DFT results

At the PBEsol on HSE06 geometries level, C on the O site complexed with Sn on the Hf site in baddeleyite-type HfO2 (charge +1, spin 1/2, on the O site with 3 Hf at a mean 2.08 Å, about C1 symmetry, nucleus: Hf with 6 O at 2.04 to 2.17 Å and 1 C at 2.33 Å, 2.33 Å from the atom with the most spin) (remark: this charge is never the stable one) shows a spin density integrated over the atom's Voronoi cell of 0.083 electrons.